DFT results

Within r2SCAN+rVV10, the reaction SiH2CH3* + H* → SiH2* + CH4(g) (elimination from an adsorbed fragment; the group's CH3 leaves with the other site's H) at two neighbouring atoms of a step's edge (Si-SiH2CH3 and Si-H) on Si(001)-(2×1) with SB steps lacking rebonded edge atoms and H passivation away from the reaction site (4.73 nm² supercell) (remark: not checked against measurements; the path's product lies well above the lowest) is found to have a backward barrier from the adsorbed products of 0.85 eV.
Within HSE06-D3(BJ)//r2SCAN+rVV10, the etch step *HfBr + HBr(g) → *HfBr-Br + H (on 1 O) (HBr splitting its H-Br bond; once the site has reacted with 1 HBr) on clean monoclinic HfO2(-111) surface (1.31 nm² supercell) (remark: not checked against measurements; the product isn't quite the equation's; the saddle may be that of another motion) is found to have an Ea,reverse relative to an intermediate of 0.79 eV.
a C₃≡Si• centre near the nitrided SiO2/4H-SiC interfaces on the polar faces (0.7 Å into the 4H-SiC from interface 1, the Si face, (0001), of 4H-SiC against nitrided SiO2, total charge +1, reaction: Si-H → bare Si + H in a nearby bond) was studied in HSE06 (remark: one path at one site in one model; this method missed its lab check), where its reverse reaction barrier equals 0.08 eV.
Within r2SCAN+rVV10, V_O defect in the interface region of a-HfO2 on a-In2O3 (2.6 Å into the amorphous In2O3 from interface 2, total charge 0, reaction: the O vacancy + H2 → 2 H on its cations) (remark: one path at one site in one model; may include a change elsewhere in the stack; not checked against measurements) is found to have a reverse reaction barrier of 1.12 eV.
Within r2SCAN, a Si dangling bond (backed by three O) near the interface of SiO2 on Si0.75Ge0.25(001) strained to Si (3.6 Å into the amorphous SiO2 from interface 2, total charge 0, reaction: Si• + HCl → Si-Cl + H) (remark: one path at one site in one model; the released atom ends up bonded, not free; an end point may not be fully relaxed; more than one step, with one saddle converged; not checked against measurements) is found to have a reverse reaction barrier of 1.75 eV.
a near-interface Ge dangling bond with three Ge back-bonds at GeO2/Ge(001) (0.9 Å into the Ge from interface 1, total charge 0, reaction: Ge-H + H2O → Ge-OH + H2) was studied in HSE06 (remark: one path at one site in one model; the products have a lower arrangement; not checked against measurements), where its reverse reaction barrier equals 0.76 eV and its reaction energy, ΔE equals 1.02 eV.
ordinary In–O bond in the vicinity of the interface of amorphous Al2O3 on amorphous InGaZnO4 (3.3 Å into the amorphous InGaZnO4 from interface 2, total charge 0, reaction: In-O + H2O → In-OH + H-O) was studied in RPBE (remark: one path at one site in one model; may include a change elsewhere in the stack; the products have a lower arrangement; not checked against measurements), where its reverse reaction barrier equals 0.00 eV and its reaction energy, ΔE equals 0.61 eV.
a Ga dangling bond (backed by two As and one O) near the interface of Al2O3 on Ga-terminated GaAs(001) (0.5 Å into the GaAs from interface 2, the lower cation-terminated (001) face of GaAs against Al2O3, total charge +1, reaction: Ga-H → bare Ga + H in a nearby bond) was studied in r2SCAN (remark: one path at one site in one model; not checked against measurements), where its reverse reaction barrier equals 0.12 eV.